According to r2SCAN+rVV10, (0001)-oriented wurtzite Al0.67Sc0.33N between short-circuited titanium-terminated TiN(111) electrodes (8 cation planes thick, ordered alloy with zigzag chains of the rarer cation, rock-salt TiN strained to fit the film, single domain, with Al in place of the metal of the electrode's first plane at its top interface, polarized toward the top interface, at the interface that the polarization points away from) (remark: not checked against measurements; the electrode is strained by up to 5.6%) has a number of contacts from film Sc to electrode Ti, normalized by interface area of 14.5 per nm², a minimum Sc(film)–Ti(electrode) interatomic distance d_min of 2.69 Å and a mean contact distance between the film's scandium and the electrode's titanium atoms of 3.18 Å.